* Ti2WOs3Si3 (space group Cm): DFT-PBE density 12.02 g/cm³, cohesive energy 6.98 eV/atom, states at Fermi level 0.67 per eV per atom
* Ba2GaGeN (space group P21/m): DFT (r2SCAN) density 5.29 g/cm³, energy above competing phases -46 meV/atom, cohesive energy 3.87 eV/atom
* KLaRu₂O₆ (space group Imm2, no. 44), transition: Curie: r2SCAN linear response, Monte Carlo Curie temperature by linear response 524 K
* MnAsO₄·H₂O (space group C2/c, no. 15): DFT (r2SCAN) formation energy -1.5 eV/atom
* Cs₈Co₂S₅Br₃ (space group Cm, no. 8): DFT (r2SCAN) formation energy -1.3 eV/atom
* Li4SiO4 (space group R3m): hybrid DFT (HSE06) volume 9 Å³/atom
* MnNiSi (space group P-62m): r2SCAN+rVV10 volume 12 Å³/atom
* CsMgIrF6 (space group Imma), gap: HSE06, wavelength: 589, thickness: 500: an independent-particle absorption spectrum (r2SCAN, shifted to HSE06's gap) Abbe number 42.7
* HfPdGe (space group Pnma, no. 62): DFT (r2SCAN) net magnetic moment 0.0 μB/atom
* Sc2OsTl (space group P4/mmm): DFT (r2SCAN) net magnetic moment 0.0 μB/atom
* LaRhS₃ (space group Pnma, no. 62): DFT-PBE computed band gap 0.6 eV
* La₅CoSi₄ (space group P1̄, no. 2): DFT (r2SCAN) largest atomic moment 1.45 μB, magnetisation 0.00 T, size of the spin polarisation at Fermi level 0.0 %, lead of parallel spins over the best other order -45 meV per magnetic atom